DFT results

In in place of one Ti atom 1.3 Å below the Al-terminated γ-TiAl(110) surface, indices of the four-atom cell / r2SCAN+rVV10 on rescaled rev-vdW-DF2 geometries (remark: the same calculation in rev-vdW-DF2 missed its lab check on pure metals; the slab may have a lower magnetic state) / substitution energy (In taken from gaseous InH3 minus 3/2 H2, Ti returned to solid Ti): -1.75 eV / segregation energy (from the like site 4.2 Å deep, negative if this site is favored): -0.59 eV
Si substituting for one Mo atom in the first layer of the Mo(110) surface / BEEF-vdW on rescaled rev-vdW-DF2 geometries (remark: the same calculation in rev-vdW-DF2 missed its lab check on pure metals) / substitution energy (Si taken from solid Si, Mo returned to solid Mo): -1.51 eV / segregation energy (from the like site 4.4 Å deep, negative if this site is favored): -1.05 eV